Computed values

crystal & symmetry & case & functional & remark & result & observed \\
\hline
tetragonal VPd$_2$Au & P4/mmm & - & SevenNet-0 (machine-learned potential) & - & softest optical mode frequency at q = 0 (negative if unstable) 73.55 cm^-1 & - \\
tetragonal MoRh & P4/mmm & - & r2SCAN meta-GGA & - & volumetric mass density 11.39 g/cm^3; average nearest-neighbor distance ⟨d$_{NN}$⟩ 2.727 Å; a-axis length 2.727 Å; lattice parameter c 3.896 Å; mean distance between the rhodium site and the 12 closest atoms 2.737 Å & - \\
monoclinic Li$_4$IrO$_4$ & C2/m & - & r2SCAN meta-GGA & not the ground state & softest optical mode frequency at q = 0 (negative if unstable) -139.5 cm^-1 & - \\
cubic HfTaNbIr & F$\bar{4}$3m & - & rSCAN & - & electronic DOS in a window of about ±0.2 eV centered on the Fermi energy 0.843 states/eV per atom; ⟨v$_F$⟩ 3.416 10⁵ m/s & - \\
Zr2SSeTe2 & R3m & - & HSE06 hybrid DFT & - & calculated E$_g$^dir 1.254 eV; harmonic average of the effective mass of holes over crystal directions 0.582 m_e & - \\
Li2YScSeS3 & Pm & - & r2SCAN meta-GGA & - & mean high-frequency relative permittivity 5.949; direction-averaged n(0) 2.439 & - \\
CaTiO3 & Imma & on the lattice of CaSnO3 & GW (G0W0@r2SCAN) & - & calculated E$_g$^dir 3.473 eV & unstrained CaTiO3 (orthorhombic perovskite, Pnma): smallest direct gap = 3.5 eV (Gamma-Gamma, approximate) \\
monoclinic BeZnSi$_2$Sb$_2$P$_2$ & C2 & - & DFT (PBEsol) & - & bulk modulus B$_0$ 74 GPa & - \\
orthorhombic Mg$_2$PbSnSe$_4$ & Pmm2 & - & r2SCAN meta-GGA & - & calculated bandgap energy 0.96 eV & - \\
cubic CuAl$_3$ & Pm$\bar{3}$m & - & r2SCAN meta-GGA & - & electronic DOS in a window of about ±0.2 eV centered on the Fermi energy 0.343 states/eV per atom; ⟨v$_F$⟩ 12.49 10⁵ m/s; directionally averaged bare plasma frequency 10.69 eV; direction-averaged ρλ 6.042 10⁻¹⁶ Ω m² & - \\
cubic Cs$_2$SrOsO$_6$ & Fm$\bar{3}$m & - & DFT (PBEsol) & - & CBM effective mass 0.77 m_e & - \\
rhombohedral VTiCN & R3m & under 5 GPa pressure & GFN1-xTB (tight binding) & - & softest optical mode frequency at q = 0 (negative if unstable) 191.4 cm^-1 & - \\
TiPt6Pd & P4/mmm & at 15 GPa & HISS & - & volume 14.1 A^3/atom & - \\
BaPdZn2 & R-3m & - & r2SCAN meta-GGA & - & electrical resistivity at 300 K 31.4 micro-ohm cm & - \\
cubic SrYIr$_4$ & F$\bar{4}$3m & lattice parameters set to CaYIr$_4$ values & r2SCAN meta-GGA & - & electronic DOS in a window of about ±0.2 eV centered on the Fermi energy 0.870 states/eV per atom; directionally averaged bare plasma frequency 3.480 eV; direction-averaged ρλ 13.04 10⁻¹⁶ Ω m² & - \\
RbNaLi2S2 & P4mm & - & PET-OMat-S (machine-learned potential) & - & G$_H$ 12.84 GPa; VRH-averaged elastic modulus E 32.58 GPa; elastic stiffness constant C$_{11}$ 58.64 GPa; elastic stiffness constant C$_{12}$ 3.81 GPa; elastic stiffness constant C$_{13}$ 13.91 GPa; elastic stiffness constant C$_{33}$ 33.56 GPa & - \\